DFT results

- Ni$_3$RuSi$_8$ (Pm$\bar{3}$m), neutral missing silicon atom, 24-atom simulation cell: PBEsol density of states within about 0.4 eV of the Fermi level 0.339 states/eV per atom